DFT results

LAK with a full core hole on r2SCAN geometries run on InGaZnO4 (amorphous), O atom (neighbours Ga at 1.85 Å (which has 4 O), Zn at 1.94 Å (4 O), Ga at 1.95 Å (5 O)), non-defective cell, melt-quench realization 8, spectrum broadened by 1 eV, photon energies calibrated using the experimental ZnO peak (remark: not checked against measurements; a learned potential made the glass) finished: cross-section at the top of the only O K-edge NEXAFS peak = 1.14 Mb
r2SCAN with a full core hole run on amorphous oxide with a metal composition of In:Ga:Zn = 1:1:4, O atom (neighbours Zn at 1.92 Å (which has 4 O), Zn at 1.97 Å (4 O), Zn at 1.98 Å (4 O), Zn at 1.99 Å (4 O)), non-defective cell, melt-quench realization 2, spectrum broadened by 1 eV, photon energies calibrated using the experimental ZnO peak (remark: not checked against measurements; a learned potential made the glass) finished: O K-edge σ_abs at peak 1 of 3 = 1.19 Mb, σ_abs at O K-edge peak 2 of 3 = 0.73 Mb, σ_abs at the 3rd of 3 O K-edge peaks = 0.49 Mb
r2SCAN with a full core hole run on amorphous In-Ga oxide (In:Ga = 1:1), O atom (neighbours Ga at 1.84 Å (which has 4 O), In at 2.03 Å (5 O), In at 2.21 Å (6 O)), defect-free, quenched sample 2, rearranged to a lower form, 1 eV broadening, energy scale calibrated to ZnO's measured peak (remark: not checked against measurements; a learned potential made the glass) finished: O K-edge σ_abs at peak 1 of 2 = 0.99 Mb, σ_abs at O K-edge peak 2 of 2 = 0.41 Mb
r2SCAN with a full core hole run on amorphous In-Ga-Zn oxide (In:Ga:Zn = 4:2:3), O atom (neighbours Zn at 1.93 Å (which has 4 O), Zn at 2.02 Å (4 O), In at 2.06 Å (5 O)), defect-free, quenched sample 1, 1 eV broadening, energy scale calibrated to ZnO's measured peak (remark: not checked against measurements; a learned potential made the glass) finished: O K-edge σ_abs at peak 1 of 3 = 1.00 Mb, σ_abs at O K-edge peak 2 of 3 = 0.57 Mb, σ_abs at the 3rd of 3 O K-edge peaks = 0.42 Mb
r2SCAN with half a core hole run on amorphous oxide with a metal composition of In:Ga:Zn = 2:1:2, O atom (neighbours Zn at 2.00 Å (which has 4 O), In at 2.09 Å (6 O), In at 2.10 Å (5 O)), non-defective cell, melt-quench realization 1, spectrum broadened by 1 eV, photon energies calibrated using the experimental ZnO peak (remark: not checked against measurements; a learned potential made the glass) finished: O K-edge σ_abs at peak 1 of 3 = 0.74 Mb, σ_abs at O K-edge peak 2 of 3 = 0.99 Mb, σ_abs at the 3rd of 3 O K-edge peaks = 0.99 Mb
r2SCAN with half a core hole run on amorphous In-Ga-Zn oxide (In:Ga:Zn = 2:1:1), O atom (neighbours Ga at 1.82 Å (which has 4 O), Zn at 1.88 Å (4 O), Zn at 2.01 Å (4 O), Ga at 2.22 Å (5 O); 3.53 Å from the defect) at an O vacancy (charge +2; the missing O was bonded to 2 In and 2 Zn; nearest metals Zn at 1.8 Å, Zn at 2.1 Å, In at 2.3 Å, In at 2.7 Å and Ga at 3.3 Å), 1 eV broadening, energy scale calibrated to ZnO's measured peak (remark: not checked against measurements; a learned potential made the glass; includes a lasting rearrangement of the glass) finished: O K-edge σ_abs at peak 1 of 3 = 1.02 Mb, σ_abs at O K-edge peak 2 of 3 = 1.15 Mb, σ_abs at the 3rd of 3 O K-edge peaks = 0.51 Mb
r2SCAN with a full core hole run on amorphous oxide with a metal composition of In:Ga:Zn = 3:1:1, O atom (neighbours Ga at 1.90 Å (which has 4 O), In at 2.22 Å (6 O), In at 2.32 Å (6 O)), non-defective cell, melt-quench realization 4, spectrum broadened by 1 eV, photon energies calibrated using the experimental ZnO peak (remark: not checked against measurements; a learned potential made the glass) finished: O K-edge σ_abs at peak 1 of 3 = 1.34 Mb, σ_abs at O K-edge peak 2 of 3 = 0.80 Mb, σ_abs at the 3rd of 3 O K-edge peaks = 0.42 Mb
r2SCAN with a full core hole run on amorphous oxide with a metal composition of In:Ga:Zn = 10:1:1, O atom (neighbours Ga at 1.86 Å (which has 4 O), In at 2.05 Å (5 O), In at 2.28 Å (6 O), In at 2.57 Å (6 O); 2.08 Å from the defect) at an O vacancy (charge +2; the missing O was bonded to 2 In and 1 Ga; nearest metals In at 2.0 Å, In at 2.2 Å, Ga at 2.3 Å, In at 3.6 Å and Zn at 3.8 Å), 1 eV smearing, energy calibration from the experimental ZnO peak position (remark: not checked against measurements; a learned potential made the glass; includes a lasting rearrangement of the glass) finished: O K-edge σ_abs at peak 1 of 3 = 0.97 Mb, σ_abs at O K-edge peak 2 of 3 = 0.75 Mb, σ_abs at the 3rd of 3 O K-edge peaks = 0.39 Mb
r2SCAN with a full core hole run on amorphous oxide with a metal composition of In:Ga:Zn = 4:1:1, O atom (neighbours Zn at 2.02 Å (which has 5 O), In at 2.15 Å (6 O), In at 2.17 Å (6 O), In at 2.20 Å (5 O)), sample from quench run 4, no defects, structurally rearranged to lower energy, line broadening of 1 eV, absolute energy scale set by the measured peak of ZnO (remark: not checked against measurements; a learned potential made the glass) finished: O K-edge σ_abs at peak 1 of 2 = 1.01 Mb, σ_abs at O K-edge peak 2 of 2 = 0.90 Mb
r2SCAN with half a core hole run on amorphous oxide with a metal composition of In:Ga:Zn = 5:1:3, O atom (neighbours Zn at 1.91 Å (which has 4 O), In at 2.10 Å (5 O), Zn at 2.19 Å (5 O), In at 2.34 Å (6 O)), non-defective cell, melt-quench realization 4, spectrum broadened by 1 eV, photon energies calibrated using the experimental ZnO peak (remark: not checked against measurements; a learned potential made the glass) finished: O K-edge σ_abs at peak 1 of 4 = 1.03 Mb, σ_abs at O K-edge peak 2 of 4 = 0.80 Mb, σ_abs at the 3rd of 4 O K-edge peaks = 0.65 Mb, O K-edge absorption cross section at the 4th of 4 peaks = 0.64 Mb
LAK with a full core hole on r2SCAN geometries run on amorphous In-Ga-Zn oxide (In:Ga:Zn = 1:3:6), O atom (neighbours Ga at 1.84 Å (which has 4 O), Ga at 1.87 Å (4 O), In at 2.09 Å (5 O)), defect-free, quenched sample 2, 1 eV broadening, energy scale calibrated to ZnO's measured peak (remark: not checked against measurements; a learned potential made the glass) finished: O K-edge σ_abs at peak 1 of 3 = 0.96 Mb, σ_abs at O K-edge peak 2 of 3 = 1.19 Mb, σ_abs at the 3rd of 3 O K-edge peaks = 0.36 Mb
r2SCAN with half a core hole run on amorphous oxide with a metal composition of In:Ga:Zn = 2:2:1, O atom (neighbours Ga at 1.87 Å (which has 5 O), Zn at 1.94 Å (4 O), In at 2.19 Å (6 O)), non-defective cell, melt-quench realization 4, spectrum broadened by 1 eV, photon energies calibrated using the experimental ZnO peak (remark: not checked against measurements; a learned potential made the glass) finished: O K-edge σ_abs at peak 1 of 2 = 0.89 Mb, σ_abs at O K-edge peak 2 of 2 = 0.93 Mb